Calculated properties

We ran r2SCAN shifted to the HSE06 gap on Cs2F6KZr (#148) and found that its direct absorption edge (α = 10 μm⁻¹) is 4.37 eV.
We ran r2SCAN+U on Bi2MnO6Sn (#146) and found that its root-mean-square displacement of bismuth along the c axis at 298 K is 0.082 angstrom, its rms displacement of Bi perpendicular to c at 298 K is 0.091 angstrom, its root-mean-square displacement of manganese along the c axis at 298 K is 0.089 angstrom, its rms displacement of Mn perpendicular to c at 298 K is 0.087 angstrom, its root-mean-square displacement of tin along the c axis at 298 K is 0.074 angstrom and its rms displacement of Sn perpendicular to c at 298 K is 0.073 angstrom.
When holes in clinopyroxene CaZnGe2O6 (C2/c) is calculated with HSE06 + spin-orbit coupling, the thermopower S with 1e+18 carriers/cm³ at 900 K is 826 μV/K, the thermopower S with 1e+19 carriers/cm³ at 900 K is 628 μV/K, the thermopower S with 1e+20 carriers/cm³ at 900 K is 430 μV/K and the thermopower S with 1e+21 carriers/cm³ at 900 K is 234 μV/K.
When BaMnO6Pt (#149) is calculated with r²SCAN, the root-mean-square displacement of barium along the c axis at 298 K is 0.080 angstrom, the rms displacement of Ba perpendicular to c at 298 K is 0.105 angstrom, the root-mean-square displacement of manganese along the c axis at 298 K is 0.086 angstrom, the rms displacement of Mn perpendicular to c at 298 K is 0.071 angstrom, the root-mean-square displacement of platinum along the c axis at 298 K is 0.080 angstrom and the rms displacement of Pt perpendicular to c at 298 K is 0.066 angstrom.
We ran r2SCAN + spin-orbit coupling on Au2MnPd8 (#12) and found that its anisotropy constant K is 0.26 MJ/m³, its magnetic anisotropy energy (MAE) is 0.28 meV per magnetic atom and its anisotropy field is 1.5 T.
We ran r²SCAN on BiC2Sc4Sn (#187) and found that its T_lum (film thickness 10 nm) is 29 %.
We ran r2SCAN + spin-orbit coupling on CoNiSi2Sr (#119) and found that its orbital moment per Co atom (M ∥ c) is 0.039 Bohr magnetons and its orbital moment of Co for a-axis magnetisation is 0.038 Bohr magnetons.
When B4H16Np (#137) is calculated with r2SCAN+rVV10 (remark: has imaginary modes), the most negative phonon frequency is -52 1/cm and the maximum phonon frequency is 2656 1/cm.
When Ca11O24Re4 (#80) is calculated with r²SCAN, the C13 is 65.3 GPa.
We ran r2SCAN+rVV10 on the 197Au Mössbauer parameters of AgAuI6 (#2) and found that its electric quadrupole splitting at the gold nucleus is 0.89 mm/s, its principal component of the electric field gradient at the gold site is 8.14 ×10²¹ V/m² and its EFG asymmetry (Au) is 0.42.
When the 189Os Mössbauer spectrum of Zr2OsPdSb2 (I-42d) is calculated with r²SCAN, the Os IS (vs. 189Ir source) is 0.06 mm/s, the osmium nuclear quadrupole coupling e²Qq is 0.88 mm/s, the principal component of the electric field gradient at the osmium site is 1.24 ×10²¹ V/m² and the EFG asymmetry (Os) is 0.00.
We ran r2SCAN+rVV10 with HSE06 band edges on matlockite-type PbBrF(001) with a trigonal La2O2Se(01-11) overlayer and found that its conduction band discontinuity ΔEc (positive if higher in La2O2Se) is 1.38 eV.
We ran r2SCAN+U+rVV10 on FrMn(O2)Cl3 (Pcca) and found that its maximum integrated spin magnetization within an atomic sphere is 3.68 Bohr magnetons and its energy difference E_non-AM − EAM between the most stable non-altermagnetic and altermagnetic orders is -0.6 meV per magnetic atom.
When 1T-hafnium disulfide is calculated with r2SCAN+rVV10 and r2SCAN, the h⁺ polaron eff. mass is 1.3 m_0.
When HfSe6Zr2 (#164) is calculated with HSE06 + spin-orbit coupling, the σc/τ (undoped, 600 K) is 0.0023 ×10¹⁸ per Ω m s and the σc/τ (undoped, 900 K) is 0.056 ×10¹⁸ per Ω m s.
We ran r2SCAN + spin-orbit coupling on AlCoFeGa (#47) and found that its orbital moment per Ga atom (M ∥ c) is -0.003 Bohr magnetons.
When Sc4Ti3O12 (P1) is calculated with r²SCAN, the root-mean-square displacement of scandium atoms along a at 298 K is 0.070 angstrom, the u_rms(Sc) along b at 298 K is 0.067 angstrom, the root-mean-square displacement of scandium along the c axis at 298 K is 0.068 angstrom, the root-mean-square displacement of titanium atoms along a at 298 K is 0.066 angstrom, the u_rms(Ti) along b at 298 K is 0.073 angstrom and the root-mean-square displacement of titanium along the c axis at 298 K is 0.066 angstrom.
We ran r²SCAN on CsHgF6 (C2/m) and found that its principal component of the electric field gradient at the mercury site is 27.0 ×10²¹ V/m² and its EFG asymmetry (Hg) is 0.01.
We ran r2SCAN with HSE06 band edges on vanadium substituting for tantalum in silver tantalate (#167) (in equilibrium with the host's decomposition products) (remark: further charges may be stable) and found that its formation energy (EF = Eg/2) is 1.41 eV.
When BaSr2Ir (Cm) is calculated with r2SCAN+rVV10, the magnitude of e²qQ/h at the Ir site is 101 MHz and the highest-frequency Ir NQR line is 51.4 MHz.
When holes in CaSe3Sr2 (#164) is calculated with r2SCAN + spin-orbit coupling, the maximum S²σ/τ at 900 K is 27 ×10¹⁰ W/(m K² s).
When Y3InO (P-1) is calculated with r2SCAN+rVV10, the net magnetization is 0.00 Bohr magnetons per atom.
We ran r²SCAN on AlGeLa2 (#38) and found that its principal component of the electric field gradient at the aluminum site is 1.61 ×10²¹ V/m², its EFG asymmetry (Al) is 0.65, its magnitude of e²qQ/h at the Al site is 5.71 MHz, its highest-frequency Al NQR line is 1.60 MHz, its principal component of the electric field gradient at the germanium site is -3.45 ×10²¹ V/m² and its EFG asymmetry (Ge) is 0.63.
When BiCuS4Zr (#74) is calculated with GW (G₀W₀@r2SCAN), the computed Eg is 0.97 eV.
When CrHI4 (#15) is calculated with r2SCAN + spin-orbit coupling, the orbital moment of Cr with magnetisation in the [0.82 0 1] direction is 0.070 Bohr magnetons.
When Ru5AuAl6 (Immm) is calculated with r²SCAN, the principal component of the electric field gradient at the gold site is -9.25 ×10²¹ V/m², the EFG asymmetry (Au) is 0.84, the magnitude of e²qQ/h at the Au site is 122 MHz and the highest-frequency Au NQR line is 68.0 MHz.
When Co3GeNb2 (#194) is calculated with r2SCAN + spin-orbit coupling, the orbital moment of Nb for a-axis magnetisation is 0.004 Bohr magnetons.
When the orthorhombic Gd3NbO7(100)/orthorhombic Sc2S3(001) interface is calculated with r2SCAN+rVV10, the interfacial dipole energy is -3.24 eV.
When Ag6AuBa2Zn (#12) is calculated with r²SCAN, the principal component of the electric field gradient at the gold site is -29.4 ×10²¹ V/m² and the EFG asymmetry (Au) is 0.23.
When CB electrons in Cl4OsSc4 (#15) is calculated with r2SCAN + spin-orbit coupling (remark: The undoped crystal's own electrons and holes change the coefficient by 10 μV/K or more up to 10¹⁹ per cm³ at 600 K and up to 10²⁰ at 900 K, and the second set's often at heavier doping and lower temperature too. Those values, of which some even have their sign reversed, hang on the gap, and on giving electrons and holes the same relaxation time. r2SCAN usually makes a gap too narrow. HSE06 gives these bands a gap of 1.30 eV; The electrons are so heavy that they may hop rather than move in bands, which the calculation assumes), the thermopower S with 1e+18 carriers/cm³ at 600 K is -156 μV/K.
We ran r2SCAN shifted to the HSE06 gap on AgF6Pt (#15) and found that its direct optical absorption coefficient α at λ = 589 nm is 41 per μm.
We ran r2SCAN+rVV10 with HSE06 band edges on cobalt substituting for lead in β-lead(II) oxide (#57) (at the chemical potential limit most favorable to the defect) and found that its defect formation energy at the valence band maximum (q = +3) is -0.61 eV.